Task: estimate the r2SCAN+rVV10 result for Fm-3m Rh(110) on Pna21 MgSiN2(010).
Answer: shortest distance across the interface 2.04 Å and interface dipole Δ 0.438 eV

Task: estimate the a dielectric-dependent hybrid+SOC result for SrHf0.5Ge0.5O3/KNb0.75Sb0.25O3 on CaSn0.75Ti0.25O3(001) (remark: this method failed a lab check: barrier for electrons).
Answer: conduction-band edge of KNb0.75Sb0.25O3 above that of SrHf0.5Ge0.5O3 -3.86 eV

Task: estimate the r2SCAN+rVV10 with HSE06 band edges result for cubic SnTe(110) on a cubic Y2O3(110) substrate.
Answer: valence-band edge of SnTe above that of Y2O3 3.88 eV and conduction-band edge of SnTe above that of Y2O3 -1.54 eV

Task: estimate the DFT (r2SCAN) result for a V3Nb gate electrode on a-ZrO2 (remark: a learned potential made the glass; this method failed a lab check: effective work function on HfO₂).
Answer: effective metal work function 3.79 eV

Q: What does r2SCAN+rVV10 with HSE06 band edges give for cubic Si(111) on a cubic MgSe2(100) substrate?
A: The valence-band edge of Si above that of MgSe2 is 1.36 eV and the conduction-band edge of Si above that of MgSe2 is -0.193 eV.

Task: estimate the r2SCAN+rVV10 with HSE06 band edges result for tetragonal BaTiO3(110) on a cubic BaSnO3(110) substrate, fit 2.
Answer: valence-band edge of BaTiO3 above that of BaSnO3 0.315 eV and conduction-band edge of BaTiO3 above that of BaSnO3 1.02 eV

Task: estimate the r2SCAN+rVV10 with HSE06 band edges result for tetragonal PbTiO3(100) on a tetragonal KrF2(101) substrate.
Answer: valence-band edge of PbTiO3 above that of KrF2 1.30 eV and conduction-band edge of PbTiO3 above that of KrF2 -0.486 eV

Q: What does r2SCAN+rVV10 give for a scheelite-type SrZnF4(001)/rosiaite-type PbSb2O6(10-12) stack?
A: The ideal work of separation is 1.09 J/m^2, the shortest distance across the interface is 2.04 Å and the interface dipole Δ is -0.822 eV.